{"compound": "KH3P2O6", "space_group": "P21/c", "method": "DFT-r2SCAN", "shortest H–O distance [angstrom]": 1.02, "shortest P–O distance [angstrom]": 1.50, "shortest K–O distance [angstrom]": 2.74}
{"compound": "GeO2", "space_group": "C2/c", "method": "DFT-r2SCAN", "shortest Ge–O distance [angstrom]": 1.71}
{"compound": "Zr4PdGe", "space_group": "P4/mcc", "method": "DFT-r2SCAN", "Ge–Ge nearest-neighbor distance [angstrom]": 2.71, "Pd–Pd nearest-neighbor distance [angstrom]": 2.71, "shortest Zr–Ge distance [angstrom]": 2.86}
{"compound": "NbPd2", "space_group": "Immm", "method": "DFT-r2SCAN", "shortest Nb–Pd distance [angstrom]": 2.80}
{"compound": "FrLi3S2", "space_group": "C2/m", "method": "DFT-r2SCAN", "shortest Li–S distance [angstrom]": 2.29, "shortest Fr–Li distance [angstrom]": 3.60}
{"compound": "BaSr2LaPd", "space_group": "P4/mmm", "method": "DFT-r2SCAN", "shortest La–Pd distance [angstrom]": 2.84, "shortest Sr–Pd distance [angstrom]": 3.13, "shortest Ba–Sr distance [angstrom]": 4.23}
{"compound": "MgV4S8", "space_group": "F-43m", "method": "DFT-r2SCAN", "shortest V–S distance [angstrom]": 2.33, "shortest Mg–S distance [angstrom]": 2.37}
{"compound": "La3Cu4Zn2", "space_group": "C2/m", "method": "DFT-r2SCAN", "Cu–Cu nearest-neighbor distance [angstrom]": 2.52, "shortest Cu–Zn distance [angstrom]": 2.53, "shortest La–Cu distance [angstrom]": 3.10}
{"compound": "RhPd4Zn5", "space_group": "P4/mmm", "method": "DFT-r2SCAN", "shortest Rh–Zn distance [angstrom]": 2.58, "shortest Pd–Zn distance [angstrom]": 2.61}
{"compound": "Ni12IrPt3", "space_group": "P4/mmm", "method": "DFT-r2SCAN", "shortest Ni–Ir distance [angstrom]": 2.54, "Ni–Ni nearest-neighbor distance [angstrom]": 2.54, "shortest Ni–Pt distance [angstrom]": 2.55}
{"compound": "ScZr3Pd4", "space_group": "I4/mmm", "method": "DFT-r2SCAN", "shortest Sc–Pd distance [angstrom]": 2.81, "shortest Zr–Pd distance [angstrom]": 2.81}
{"compound": "Ba2Sr2Bi2O", "space_group": "I4/mmm", "method": "r²SCAN+rVV10", "shortest Sr–O distance [angstrom]": 2.55, "shortest Ba–O distance [angstrom]": 3.01, "shortest Sr–Bi distance [angstrom]": 3.52}